Computed values

[r2SCAN meta-GGA] ErAsO4 in I41/amd: E_form = -2.7 eV atom⁻¹
[r2SCAN meta-GGA] Na4ZnTeO6 in C2: E_form = -1.7 eV atom⁻¹
[r2SCAN+rVV10] C9H9Cl2N3O3S in P-1, triclinic: E_form = -0.3 eV atom⁻¹
[r2SCAN meta-GGA] LiSrAuS2 in P2/c: E_form = -1.4 eV atom⁻¹
[r2SCAN meta-GGA] Sn2AgSe3 in Immm, orthorhombic: E_form = -0.4 eV atom⁻¹
[r2SCAN meta-GGA] Ga2Pt2Ti3 in C2/m, monoclinic: E_form = -0.7 eV atom⁻¹
[r2SCAN meta-GGA] Pt6WNb in P-6m2, hexagonal: E_form = -0.5 eV atom⁻¹
[r2SCAN meta-GGA] Pd6GeSi2 in P-62m, hexagonal: E_form = -0.6 eV atom⁻¹
[r2SCAN+U] IrFeLi4O6 in C2, monoclinic: E_form = -1.8 eV atom⁻¹
[r2SCAN meta-GGA] GaRh2Mg2Sc5 in P4/mbm, tetragonal: E_form = -0.5 eV atom⁻¹
[r2SCAN+rVV10] CH6Cl6N3Sb in P21/c, monoclinic: E_form = -0.7 eV atom⁻¹
[r2SCAN meta-GGA] Cs3VO8C in Cm, monoclinic: E_form = -1.8 eV atom⁻¹
[r2SCAN+rVV10] GeNbS3 in Pnma: E_form = -0.8 eV atom⁻¹
[r2SCAN meta-GGA] PdHf6Te2 in P-62m, hexagonal: E_form = -0.5 eV atom⁻¹
[r2SCAN meta-GGA] RuMo2Nb3 in Cmmm, orthorhombic: E_form = -0.2 eV atom⁻¹
[r2SCAN meta-GGA] InPdRhTi in I-4m2, tetragonal: E_form = -0.7 eV atom⁻¹
[r2SCAN meta-GGA] SnAlAu in P4/nmm, tetragonal: E_form = -0.2 eV atom⁻¹
[r2SCAN+rVV10] C13H16O4 in P-1: E_form = -0.3 eV atom⁻¹
[r2SCAN meta-GGA] Ag7Al in P4/mmm: E_form = 0.0 eV atom⁻¹
[r2SCAN meta-GGA] UWC2 in Pnma: E_form = -0.4 eV atom⁻¹
[r2SCAN+rVV10] AgBrCl2 in R-3m: E_form = -0.4 eV atom⁻¹
[r2SCAN meta-GGA] Y3Ru2Ge in P4/mmm: E_form = -0.5 eV atom⁻¹
[r2SCAN meta-GGA] La2IrCu3 in Fmmm: E_form = -0.3 eV atom⁻¹
[r2SCAN meta-GGA] Mg14ZnAl in P4/mmm: E_form = 0.0 eV atom⁻¹
[r2SCAN meta-GGA] Cu4Pd3Ti2 in C2/m, monoclinic: E_form = -0.3 eV atom⁻¹
[r2SCAN meta-GGA] VTiP in Pnma, orthorhombic: E_form = -1.2 eV atom⁻¹
[r2SCAN meta-GGA] Sr2EuCu2GaO7 in Ima2: E_form = -2.2 eV atom⁻¹
[r2SCAN meta-GGA] ZrRu4Al3 in P4/mmm: E_form = -0.7 eV atom⁻¹
[r2SCAN+U+rVV10] TlCeVCl6 in P-31c: E_form = -1.9 eV atom⁻¹
[r2SCAN+rVV10] C11H13NO3 in P21, monoclinic: E_form = -0.2 eV atom⁻¹
[r2SCAN meta-GGA] Cu2Au5Zn5 in C2/m: E_form = -0.2 eV atom⁻¹
[r2SCAN meta-GGA] PtMoTi2 in Fm-3m, cubic: E_form = -0.7 eV atom⁻¹